Simulation summary

Compound	Space group	Functional	net magnetization [μB per atom]
IrZnGa$_2$	P4$_2$/mnm	DFT (r2SCAN)	0.00